formula; case; theory; remark; initial-state In 1s binding-energy shift (relative to its element's mean in the defect-free film) [eV]; initial-state In 1s binding-energy shift (relative to the same atom without the defect) [eV]
amorphous In-Ga-Zn oxide (In:Ga:Zn = 5:1:6); "In atom (bonded to 5 O; 2.76 Å from the defect) at an O vacancy (charge +2; the missing O was bonded to 1 In, 1 Ga and 1 Zn; nearest metals Zn at 2.4 Å, Ga at 2.7 Å, In at 2.8 Å, Zn at 3.2 Å and Zn at 3.3 Å)"; r2SCAN; "not checked against measurements; a learned potential made the glass; without the cell's charged background, about 0.2 eV higher per unit of positive charge; with the core hole its sign may differ"; 0.09; -0.26